crystal & symmetry & system & theory & remark & ⁹¹Zr Fermi contact term A$_{iso}$ [MHz] \\
\hline
monoclinic zirconium dioxide & P2$_{1}$/c & Cl dopant on an O site (ClO), charge 0, spin 1/2, on the O site with 3 Zr at a mean 2.09 Å, about C1 symmetry, nucleus: Zr with 7 O at 2.03 to 2.32 Å, 4.02 Å from the atom with the most spin & DD-PBE0 on HSE06 geometries & hardly checked against measurements for such a metal; much of the isotropic part may be the PAW potential's error; the isotropic part is numerically unsure by about 3 MHz; the orbital term is left out, and may be large; the isotropic part lacks core polarization & 5.22 \\
ordered Hf$_{0.5}$Zr$_{0.5}$O$_{2}$ & Pc & La dopant on a Zr site (LaZr), polar orthorhombic phase, Hf and Zr in alternate (001) planes, charge 0, spin 1/2, about C1 symmetry, nucleus: Zr with 7 O at 2.02 to 2.28 Å, 2.12 Å from the atom with the most spin & DD-PBE0 on HSE06 geometries & a lower, rearranged state exists; the isotropic part is numerically unsure by about 3 MHz; the isotropic part lacks core polarization & 15.0 \\